Computed values

| Crystal | Symmetry | Case | Functional | Remark | Result |
|---|---|---|---|---|---|
| Ta3Mo5 | I4mm | Ti substituting for Ta (next to 8 Mo and 6 Ta), 1 in 12 | optPBE-vdW | - | DOS within ~0.4 eV of EF 0.584 states/eV per atom |
| Y6Zn5Sn | Immm, no. 71 | - | PBEsol | - | DOS within ~0.4 eV of EF 0.770 states/eV per atom |
| Au3Cu5Sn8 | P-3m1, no. 164 | neutral Cu-on-Au antisite (site 1 of 2), 48-atom supercell, referenced to the pure elements | LDA | doubtful: it includes the strain energy of another functional's geometry | E_form 0.64 eV |
| Y2NBi | P4/nmm | - | PBEsol | - | second-order elastic constant C33 133.4 GPa; second-order elastic constant C44 21.07 GPa; polycrystalline Poisson's ratio ν (Hill average) 0.313 |